Calculated properties

1. Ca2IrC2 in P-3m1: DFT (r2SCAN) mean Bader basin volume (Ca) 14.5 Å³, mean Bader basin volume (Ir) 31.2 Å³, mean Bader basin volume (C) 16.0 Å³
2. Y₃Ni₃Ir intermetallic in Cmcm: DFT (r2SCAN) mean Bader basin volume (Y) 16.0 Å³, mean Bader basin volume (Ni) 18.8 Å³, mean Bader basin volume (Ir) 25.9 Å³
3. Pd3CuGe2 in Ibam: DFT (r2SCAN) mean Bader basin volume (Pd) 16.7 Å³, mean Bader basin volume (Cu) 11.6 Å³, mean Bader basin volume (Ge) 14.0 Å³
4. AlC3NH8Cl2 in P-1: r²SCAN+rVV10 mean Bader basin volume (N) 12.7 Å³, mean Bader basin volume (H) 6.7 Å³, mean Bader basin volume (Al) 4.4 Å³, mean Bader basin volume (C) 8.9 Å³, mean Bader basin volume (Cl) 34.3 Å³
5. GdCuAl intermetallic in P-62m: DFT (r2SCAN) mean Bader basin volume (Gd) 18.5 Å³, mean Bader basin volume (Cu) 22.3 Å³, mean Bader basin volume (Al) 17.1 Å³
6. Ag₂CdSiTe₃S in Cm: r²SCAN+rVV10 mean Bader basin volume (Ag) 23.8 Å³, mean Bader basin volume (Cd) 23.8 Å³, mean Bader basin volume (Si) 13.6 Å³, mean Bader basin volume (Te) 38.1 Å³, mean Bader basin volume (S) 27.7 Å³
7. Ca₂Au₃In₅ intermetallic in Cmc2₁: DFT (r2SCAN) mean Bader basin volume (Ca) 14.5 Å³, mean Bader basin volume (Au) 28.6 Å³, mean Bader basin volume (In) 23.5 Å³
8. yttrium copper phosphide (Y₂CuP) in Amm2: DFT (r2SCAN) mean Bader basin volume (Y) 16.9 Å³, mean Bader basin volume (Cu) 23.3 Å³, mean Bader basin volume (P) 26.6 Å³
9. Nb₃V intermetallic in Fm-3m: DFT (r2SCAN) mean Bader basin volume (Nb) 18.3 Å³, mean Bader basin volume (V) 13.8 Å³
10. C₁₂H₂₀S₆ in I4₁/a: r²SCAN+rVV10 mean Bader basin volume (C) 8.6 Å³, mean Bader basin volume (H) 7.0 Å³, mean Bader basin volume (S) 23.9 Å³
11. rubidium calcium zinc chloride (RbCaZnCl₅) in C2/c: r²SCAN+rVV10 mean Bader basin volume (Rb) 28.6 Å³, mean Bader basin volume (Ca) 13.1 Å³, mean Bader basin volume (Zn) 12.6 Å³, mean Bader basin volume (Cl) 35.1 Å³
12. C₂₂H₂₈Br₂N₄O₂PtS₂ in P-1: r²SCAN+rVV10 mean Bader basin volume (Br) 35.6 Å³